Simulation summary

Ba3Y4O9 (space group R3), Eu_Y defect (site 2 of 4), 1 in 8 by SCAN+rVV10 => net μ_spin per cell 6 μB, maximum local spin moment 6.040 μB
Nb2CuAl3 (space group R-3m), Pb_Al defect, 1 in 12 by PET-MAD-S 1.6 (machine-learned potential) => substitution energy E_sub 2.78 eV
Hf2NbGa, (110)-oriented film, about 7 Å thick, with In for the outermost Ga by PBEsol => WF 4.59 eV
IrNiCu2Al4 (space group Cmm2), neutral Ni vacancy, 32-atom cell by r2SCAN+rVV10 => mean density of states in a window of roughly ±0.4 eV centred on E_F 0.277 states/eV per atom
Pb3Ti2SnO9 (space group Pmm2) by r2SCAN => length of lattice vector a 3.967 Å, unit-cell parameter b 11.83 Å, c 4.193 Å
Ta3NbRu2 (space group Amm2) by optB86b-vdW => mean atomic volume 16.5 Å3/atom
SrMg3Ag2 (space group P6/mmm), V_Sr (q = 0) defect, 36-atom cell, from the pure elements by r2SCAN => E_form 2.71 eV
perovskite cadmium metastannate, Ga_Sn defect, 1 in 8 by PBEsol => net μ_spin per cell 0.925 μB, maximum local spin moment 0.100 μB
SrNb2V2O11 (space group Cm), Sn_V defect (site 1 of 2), 1 in 4 by HSE06 => length of lattice vector a 9.516 Å, unit-cell parameter b 5.631 Å, c 9.553 Å, average distance from the impurity site to the 4 nearest atoms 1.928 Å, change in cell volume per atom 2.043 %
scandium oxyiodide (ScOI), Br_I defect (2-fold site) in a sheet, 12.5% Br by r2SCAN (remark: doubtful) => conduction band minimum below the vacuum level 3.78 eV
(11-20)-oriented NbRuGe surface (space group P-6m2), 8.5 Å film by PBEsol => mean density of states in a window of roughly ±0.2 eV centred on E_F 0.889 states/eV per atom
Cd4ZnO5 (space group R3m) by PBEsol => lowest optical phonon frequency at Γ (imaginary shown as negative) 27.04 cm-1
(1 1 0)-oriented Cd2SeTe surface (space group Pmn2_1), 8.0 Å film by TPSS => conduction band minimum below the vacuum level 4.27 eV
2H-indium monoarsenide, Se_In defect, 1 in 18 by HISS (remark: doubtful) => net μ_spin per cell 1 μB
(0 0 1)-oriented Ta2TiO6 surface (space group P4_2/mnm), 8.9 Å film by r2SCAN+rVV10 => maximum local spin moment 0.000 μB
Cd4Hg2Se5Te (space group P3m1) by r2SCAN => length of lattice vector a 4.400 Å, c 21.57 Å
elemental chromium (Cr) (space group Pm-3n), (1 1 1) slab, 5.5 Å film by r2SCAN => WF 3.96 eV [experimental value: Cr (bcc, Im-3m): work function 4.6 eV]
CaInClBr2 (space group Cmcm) by PET-OMAD-S (machine-learned potential) => bulk modulus 23 GPa
zirconium trisulphide (ZrS3) (space group P2_1/m), nanosheet, 2 layers by HSE06@PBE => theoretical minimum direct band gap 2.171 eV [experimental value: bulk ZrS3 (ZrSe3 type, P21/m): smallest direct gap 2.57 eV (single crystal, E perpendicular to b, optical absorption)]
AgMnBr3 (space group C2/m) by PBEsol => hole eff. mass (directional harmonic avg.) 1.109 mₑ, Voigt–Reuss–Hill shear modulus 8.33 GPa, Young's modulus (Voigt–Reuss–Hill average) 22.43 GPa, maximum local spin moment 4.472 μB, Poisson's ratio from the Hill-averaged bulk and shear moduli 0.347, v_L (polycrystal) 2.624 km s⁻¹
ZnN6 (space group P1), V_Zn (q = 0) defect, 28-atom cell by PBEsol (remark: doubtful: it relaxed to a cell whose proportions differ from the given one's by over 8%) => net μ_spin per cell 2 μB, maximum local spin moment 0.144 μB
(11-20)-oriented CaNiSi2 surface (space group P6_3/mmc), 3.8 Å film by HSE06 => theoretical band gap 0.00 eV
RbSrSb (space group P4/nmm) by vdW-DF2 => formation energy from the elements -0.95 eV/atom
Hg7SeTe6 (space group Cm), Br_Te defect (site 2 of 6), 1 in 18 by r2SCAN => theoretical energy separation between the highest filled and lowest empty states 0.000 eV